DFT results

crystal & symmetry & system & theory & result \\
\hline
(110) intermetallic RuPdZnGa surface & No. 216 & film thickness 6.4 Å & DFT (r2SCAN) & average nearest-neighbor distance ⟨d$_{NN}$⟩ 2.565 Å; distance between the top and bottom atomic planes of the slab 4.482 Å; shortest interatomic distance 2.520 Å \\
nickel selenide (Ni$_{2}$Se$_{3}$) & No. 167 & (0001) facet, film thickness 10.4 Å & DFT-PBEsol & average nearest-neighbor distance ⟨d$_{NN}$⟩ 2.375 Å; distance between the top and bottom atomic planes of the slab 7.640 Å; shortest interatomic distance 2.360 Å \\
Ga3NPSb & Imm2 & (100) surface, 5.5 Å film & DFT (r2SCAN) & average nearest-neighbor distance ⟨d$_{NN}$⟩ 2.208 Å; distance between the top and bottom atomic planes of the slab 4.864 Å; shortest interatomic distance 1.935 Å \\
Mo2PtC & P-3m1 & (10-10) surface, 7.5 Å film & DFT (r2SCAN) & average nearest-neighbor distance ⟨d$_{NN}$⟩ 2.238 Å; distance between the top and bottom atomic planes of the slab 6.285 Å; shortest interatomic distance 2.043 Å \\
ThN & - & (001) film, about 13 Å thick, with Ti for the outermost Th & DFT-PBEsol & average nearest-neighbor distance ⟨d$_{NN}$⟩ 2.188 Å; thickness d from the bottommost to the topmost atom 9.567 Å; distance from a substituent to the closest unsubstituted atom of the slab 1.942 Å \\
titanium zinc arsenide (Ti$_{6}$ZnAs$_{2}$) & No. 189 & (10-10) facet, film thickness 17.8 Å & DFT (r2SCAN) & average nearest-neighbor distance ⟨d$_{NN}$⟩ 2.580 Å; distance between the top and bottom atomic planes of the slab 16.23 Å; shortest interatomic distance 2.484 Å \\
(110) intermetallic V$_{3}$Ni$_{2}$ surface & No. 139 & film thickness 3.5 Å & DFT (r2SCAN) & average nearest-neighbor distance ⟨d$_{NN}$⟩ 2.375 Å; distance between the top and bottom atomic planes of the slab 1.686 Å; shortest interatomic distance 2.330 Å \\
scandium manganese arsenide (Sc$_{6}$MnAs$_{2}$) & No. 189 & (10-10) facet, film thickness 12.5 Å & DFT (r2SCAN) & average nearest-neighbor distance ⟨d$_{NN}$⟩ 2.718 Å; distance between the top and bottom atomic planes of the slab 10.90 Å; shortest interatomic distance 2.596 Å \\
(11-20) YScCSe surface & No. 160 & film thickness 8.9 Å & hybrid DFT (HSE06) & average nearest-neighbor distance ⟨d$_{NN}$⟩ 2.340 Å; distance between the top and bottom atomic planes of the slab 8.261 Å; shortest interatomic distance 2.163 Å \\
(110) intermetallic BaCa$_{2}$Sn surface & No. 63 & film thickness 9.5 Å & DFT (r2SCAN) & average nearest-neighbor distance ⟨d$_{NN}$⟩ 3.277 Å; distance between the top and bottom atomic planes of the slab 8.525 Å; shortest interatomic distance 3.116 Å \\
(110) intermetallic Sc$_{5}$SnBi$_{4}$ surface & No. 87 & film thickness 6.6 Å & DFT (r2SCAN) & average nearest-neighbor distance ⟨d$_{NN}$⟩ 2.908 Å; distance between the top and bottom atomic planes of the slab 5.526 Å; shortest interatomic distance 2.830 Å \\
yttrium rhodium phosphide (YRh$_{3}$P) & No. 107 & (100) facet, film thickness 3.9 Å & DFT (r2SCAN) & average nearest-neighbor distance ⟨d$_{NN}$⟩ 2.329 Å; distance between the top and bottom atomic planes of the slab 2.119 Å; shortest interatomic distance 2.219 Å \\
(10-10) CsK$_{2}$At$_{3}$ surface & No. 164 & film thickness 9.0 Å & hybrid DFT (HSE06) & average nearest-neighbor distance ⟨d$_{NN}$⟩ 3.490 Å; distance between the top and bottom atomic planes of the slab 7.529 Å; shortest interatomic distance 3.372 Å \\
Pt5NiGe4 & Amm2 & (010) surface, 6.9 Å film & DFT (r2SCAN) & average nearest-neighbor distance ⟨d$_{NN}$⟩ 2.440 Å; distance between the top and bottom atomic planes of the slab 5.123 Å; shortest interatomic distance 2.340 Å \\
ScBiSe & P4/nmm & (110) surface, 10.8 Å film & DFT (r2SCAN) & average nearest-neighbor distance ⟨d$_{NN}$⟩ 2.768 Å; distance between the top and bottom atomic planes of the slab 8.635 Å; shortest interatomic distance 2.566 Å \\
Rb2CaBr4 & C2/m & (100) surface, 12.2 Å film & hybrid DFT (HSE06) & average nearest-neighbor distance ⟨d$_{NN}$⟩ 3.064 Å; distance between the top and bottom atomic planes of the slab 10.33 Å; shortest interatomic distance 2.882 Å \\